- antipolar orthorhombic (Pbca) HfO2 with N on 3.12% of the anion sites and F on 3.12% of the anion sites, stress-free, Hf32O60N2F2 cell: r2SCAN+rVV10 ECN of N 4.0, mean N bond length 2.111 Å
- α-AlF₃(01-12) with one extra AlF₃ formula unit, ligand transfer F* + Zn(acac)2 → acac* + ZnF(acac), which hands acac to the added Al atom (originally bonded to 5 F), 1.92 nm² cell: ωB97M-V//r2SCAN+rVV10 (remark: not checked against measurements; the product has a lower form) ΔE (most strongly bound state found → separated products) 3.16 eV
- SrO-terminated (001) face of tetragonal SrTiO₃, bare to begin with, after each of 2.5 O per nm² is replaced by 2 Br, reaction O(surface) + 2 HBr(g) → 2 Br(surface) + H2O(g), 1.21 nm² cell: rev-vdW-DF2//r2SCAN+rVV10 (remark: not checked against measurements; a rebuilt layer, which a real surface needn't reach) avg. reaction energy, zero to current coverage -2.98 eV, average reaction energy from 0.8 per nm² to this coverage -2.67 eV
- GaP (space group F-43m, no. 216), interstitial lithium at the 30° Shockley partial with an gallium core, Burgers vector 1/6⟨112⟩, line along ⟨110⟩, glide plane (111), core structure: glide set, with its core atoms paired along the line, one defect per 15.4 Å of line: HSE06 on r2SCAN geometries (remark: the same calculation in r2SCAN missed its lab check in Si; includes the potential of a charged line, which depends on the cell) binding energy to the dislocation in charge state +1 (positive = attractive) 0.76 eV
- the aqueous cleavage of the Si-O bond of Si(OH)F2-OSi(OH)3 (a cluster model of SiO2) by HO2⁻ (keeping its O-O bond), 3 further explicit waters, etchant at 1 mol/L, associative path: r2SCAN-D4/SMD//B3LYP-D4 (remark: this method missed its lab check; the change with temperature is unreliable) log₁₀(k_TST/s⁻¹) per bond (80 °C, [etchant] = 1 M) 3.0
- short-circuited Ru(0001)/ZrO₂(111)/Ru(0001) capacitor with a polar Pca2_1 film, 6 cation planes thick, hcp Ru strained to fit the film, abrupt single-domain model, polarization counted from cubic fluorite, with 1/2 O removed for each outermost cation at its top interface, polarized toward the top interface, planes counted from the interface that the polarization points away from: r2SCAN+rVV10 (remark: not checked against measurements) mean net Bader charge on the cations of cation layer 1 2.57 e, mean net Bader charge on the cations of cation layer 2 2.68 e, mean net Bader charge on the cations of cation layer 3 2.68 e, mean net Bader charge on the cations of cation layer 4 2.68 e, mean net Bader charge on the cations of cation layer 5 2.68 e, mean net Bader charge on the cations of cation layer 6 2.30 e
- pristine Mo(110) slab, band of the symmetric Mo-F stretch of F bonded to three Mo (one mode per cell) at the reacting site before the step F* + BF2* → BF3 (earlier: BF3 dissociates at its bond to F), 1.1 nm² cell: DFT-PBEsol (remark: not checked against measurements) IR band intensity per simulation cell (electric field along the surface normal) 2.0 km/mol
- the reaction C2H4* → CH2CH* + H* on Al-terminated NiAl(100): rev-vdW-DF2 (remark: not checked against measurements) ΔrE for separately adsorbed species 0.12 eV
- F- and NH-bearing β-Si₃N₄(0001) (6.0 and 6.0 per nm² respectively), one impact of a neutral 50 eV Ar atom, incident along the normal, on a line that passes 0.15 Å from H 0.7 Å above the top and 0.52 Å from N 0.2 Å below the top, slab at 0 K, depths below the host's highest atom, negative above it: r2SCAN molecular dynamics (remark: one trajectory, not a mean) E_kin,slab(t = 0.8 fs) 0.00 eV, E_kin,slab(t = 5 fs) 0.00 eV, E_kin,slab(t = 9.2 fs) 0.02 eV, E_kin,slab(t = 13.5 fs) 1.22 eV, E_kin,slab(t = 16.7 fs) 6.08 eV, E_kin,slab(t = 18.3 fs) 7.41 eV
- CN₄Si₂ (space group Aea2, no. 41), Cr-on-C substitution: DFT-HSE06 (remark: a charge may not be stable; the carriers may be the host's own; a further charge may be stable; this method missed its lab check) lowest stable charge state q -4 e
- transition state of the second step of aqueous silicon–nitrogen bond cleavage by HF₂⁻ in the silicon nitride model compound Si(NH₂)₂(OH)–NHSiH₃, 1 further explicit water, etchant at 1 mol/L, associative path; at this point: H transfer: B3LYP-D4/C-PCM distance between the central Si and the leaving N 1.805 Å, abs(ν_imag) 641 cm-1
- HfI₄···H₂O₂ precursor complex on the gas-phase protolysis pathway to Hf(OOH)I₃ + HI, singlet: r2SCAN-D4//ωB97X-D3(BJ) (remark: not checked against measurements) H(298 K) − ΣH(free reactants, 298 K) -56.3 kJ mol⁻¹
- hydroxylated bixbyite Y₂O₃(111), with 3.1 bridging OH per nm², after replacing 1.0 OH per nm² by Br, reaction OH(surface) + 1/2 Br2(g) → Br(surface) + 1/2 O2(g) + 1/2 H2(g), 1.94 nm² cell: rev-vdW-DF2//r2SCAN+rVV10 (remark: not checked against measurements) avg. reaction energy, zero to current coverage 0.90 eV
- gaseous InMe3(PMe3), name: trimethyl(trimethylphosphine)indium: G0W0@ωB97X-D3(BJ)//ωB97X-D3(BJ) binding energy of occupied level 1, counted from the highest, with levels of like energy grouped 8.4 eV
- reaction Ni(tmeda)Cl2* → NiCl2* + tmeda* on Ni/Si-terminated NiSi(111) precovered with 5.2 CH3 per nm², 1.54 nm² cell, tmeda: tetramethylethylenediamine: RPBE//rev-vdW-DF2 (remark: DFT didn't follow the whole path; may be bound too weakly, as this method favours another spin) apparent activation barrier, referenced to the gas-phase reactant 2.17 eV
- alpha-quartz O₂Si (space group P3₂21, no. 154), Zr–Li complex (Zr_Si–Liᵢ), charge 0, spin 1/2, about C2 symmetry, nucleus: O with 1 Si at 1.59 Å and 1 Zr at 1.95 Å, 1.95 Å from the atom with the most spin, mean of 2 alike: DFT-HSE06 isotropic ¹⁷O hyperfine constant A_iso 4.95 MHz, anisotropic ¹⁷O hyperfine coupling constant b (A∥ = a + 2b) -1.41 MHz, eQV_zz/h at the ¹⁷O nucleus -2.48 MHz, electric field gradient asymmetry parameter 0.05, atomic spin population (Voronoi partitioning) 0.031 electrons, s-projected spin magnetization within the atom's PAW sphere -0.001 electrons